First-principles data

Nb diffusion along the Σ5(310)[001] STGB in fcc Rh / r2SCAN (remark: this method missed its lab check) / relative stability of substitutional Nb (energy above the lowest-energy Nb state there): 0.00 eV / energy of the Nb_Rh–V_Rh pair relative to the most stable Nb state there: 1.32 eV / energy penalty for Nb as an interstitial or interstitialcy relative to its most stable state there: 0.99 eV